Calculations on Ir(CH2CHCH2)(CH2CCH2) adsorbed on Si-terminated IrSi(011) (axes b < a < c) precovered with 15.3 Si per nm² (1.57 nm² cell) with rev-vdW-DF2 (remark: the surface itself rearranges; the layer is metastable) yield a net adsorbate charge (Bader partitioning of the electron density) of -3.13 e, a Δφ on adsorption of -0.28 eV and a maximum harmonic vibrational wavenumber of the adsorbate of 3080 1/cm. Calculations on a Zn atom (bonded to 3 O; to 4 O without the defect; 2.47 Å from the defect) at an O vacancy holding one H (charge +1; as H on metal; the missing O was bonded to 1 Ga and 3 Zn; nearest metals Zn at 1.7 Å, Zn at 2.3 Å, Zn at 2.5 Å, Zn at 2.6 Å and Ga at 3.3 Å) in amorphous Ga-Zn oxide (Ga:Zn = 1:2) with r2SCAN (remark: such values missed their lab check; a learned potential made the glass; includes a lasting rearrangement of the glass) yield a QCC C_Q for Zn-67 of 48.0 MHz and an asymmetry parameter of the nuclear quadrupole interaction of 0.72. With r2SCAN-D4/SMD//B3LYP-D4, we obtain for In–O bond cleavage in In(OH)<sub>2</sub>(H<sub>2</sub>O)-OIn(OH)<sub>2</sub>(H<sub>2</sub>O) (a cluster model of In<sub>2</sub>O<sub>3</sub>) by HF together with H<sub>3</sub>O⁺ in aqueous solution (3 additional explicit water molecules, 1 M preassociated etchant, incoming ligand binds to the metal first) (remark: this method missed its lab check; a structure keeps a stray imaginary mode; includes the metal's uptake of water; the metal may hold too few waters; forms with a further bridge, which can be much lower, were left out) a G<sub>rel</sub> of the 1st intermediate (intact bond, new metal-bound group other than H2O, T = 25 °C, referenced to separated reactants) of -151.0 kJ/mol. With r2SCAN ΔSCF on r2SCAN+rVV10 geometries, we obtain for a Cl atom (in Cl2HSi; bonded to Si, and to Al of the surface) of reacted SiHCl3 (split into Cl2HSi (on Al and N) and Cl (on Al)) on clean AlN(10-10) (1.08 nm⁻² coverage) (remark: its lab check passed, but had no case like this; other products may be lower) a Cl 2p3/2 core ionization energy (relative to the vacuum level of the surface with no adsorbate, calibrated using one experimental peak) of 205.26 eV. With r2SCAN, we obtain for an O atom (bonded to 2 In and 1 Ga; 3.01 Å from the defect) at interstitial H (charge -1; as H on metal; nearest metals Ga at 1.5 Å, In at 2.0 Å, In at 2.8 Å, Ga at 3.1 Å and In at 3.5 Å) in amorphous In-Ga oxide (In:Ga = 1:1) (remark: such values missed their lab check; a learned potential made the glass; usually not the lowest form at this charge) an oxygen-17 quadrupolar coupling C_Q of 5.46 MHz and an asymmetry parameter of the nuclear quadrupole interaction of 0.34. Calculations on monoclinic (P21/c) HfO2 with Y on 12.5% of the cation sites and W on 6.25% of the cation sites (stress-free, one quasi-random Hf26Y4W2O64 cell) with r2SCAN (remark: not checked against measurements) yield a calculated band gap (counting any defect levels) of 2.71 eV. Calculations on Ga on Si's site next to a vacancy of C in 4H-SiC in P63mc (4H polytype, charge +1, on the C site with 4 Si at 1.89 Å and the Si site with 4 C at 1.89 to 1.90 Å) with r2SCAN (remark: the vacancy's electrons may be shared out unevenly) yield an average Bader charge of 3 C atoms 3.9 Å from the defect center of -2.75 e. Calculations on a surface In atom (bonded to 5 O; 1.5 Å below the adsorbate-free surface's top heavy atom) beside the adsorbed product of the step O-H* + AlCl3 → O-AlCl2* + HCl on hydroxylated bixbyite In2O3(111), with 3.4 bridging OH per nm² (coverage 0.56 per nm²) with PBEsol ΔSCF on r2SCAN+rVV10 geometries (remark: its lab check passed, but had no case like this; the product may have lower forms) yield a ΔBE(In 3d5/2) vs. the substrate peak of 0.50 eV.